Computed values

At the DFT-r2SCAN level, the Hf–Ge complex (Hf_{Si}–Ge_{Si}) in β-Si₃N₄ (#176) (total spin moment of 0 μB in the 0 charge state and 1 μB in the -1 charge state) (remark: one charge is never the lowest (negative U); the pair isn't bound at some charges; this method missed its lab check) shows a (0/−) acceptor level above the valence band of 4.03 eV and a (0/−) acceptor level below the conduction band of 0.96 eV.